Calculated properties

WZnO4(001) slab [P2/c, monoclinic], 10.0 Å slab by hybrid DFT (HSE06) => theoretical Eg (direct) 4.918 eV
Pt3PdSe8 [R-3, rhombohedral] by DFT (r2SCAN) (remark: doubtful: it includes the strain energy of another functional's geometry) => mixing enthalpy with respect to Pa-3 PdSe2 and Pa-3 PtSe2 5.291 meV/atom
Nb3TaCN3 [Pmm2, orthorhombic], O substituting for N (next to 2 Nb and 4 Ta), doped with 16.7% oxygen by DFT (PBEsol) => unit-cell edge length a 2.871 angstrom, unit cell dimension b 2.953 angstrom, c-axis length 10.21 angstrom, average distance from the dopant site to its 6 nearest neighbors 2.245 angstrom, volume change per atom 0.264 %
HfC [P6_3/mmc, hexagonal] by DFT (PBE) => unit-cell edge length a 3.850 angstrom, c-axis length 4.633 angstrom, density 10.64 g/cc, average distance from each atom to its closest neighbor 2.223 angstrom, minimum nearest-neighbour distance 2.223 angstrom; vs observed: HfC (Fm-3m): density 12.5 g/cm³